Simulation summary

Q: What does HISS give for the (11-20) surface of BaMnPtO6 (P312) (7.7 Å film)?
A: The largest local magnetic moment (spin contribution) is 2.790 μ_B.

Task: estimate the HISS result for monoclinic O8Ru3Sr2 (C2/m).
Answer: largest local magnetic moment (spin contribution) 1.453 μ_B

Q: What does DFT-PBEsol give for the (100) surface of Tl2MnSiSe4 (I-42m) (7.9 Å film) (remark: not the ground state)?
A: The largest local magnetic moment (spin contribution) is 4.220 μ_B.

Task: estimate the DFT (r2SCAN) result for monoclinic CCl2Eu2N2(100) (C2/m) (film 4.7 angstroms in thickness).
Answer: largest local magnetic moment (spin contribution) 6.791 μ_B

Q: What does AK13 give for monoclinic Nb2O6V (C2/m)?
A: The largest local magnetic moment (spin contribution) is 2.744 μ_B.

Q: What does DFT (r2SCAN) give for orthorhombic HfMoO16Zr6 (I222) (remark: doubtful: two programs disagree under PBEsol)?
A: The largest local magnetic moment (spin contribution) is 1.657 μ_B.

Q: What does LDA (VWN) give for cubic H6KMnNa (F-43m)?
A: The largest local magnetic moment (spin contribution) is 2.867 μ_B.

Task: estimate the DFT (r2SCAN) result for a W atom occupying an Al lattice site (4-fold site) in theta-Al2O3 (C2/m) (1 out of 12) (remark: doubtful: two programs disagree under PBEsol).
Answer: largest local magnetic moment (spin contribution) 1.506 μ_B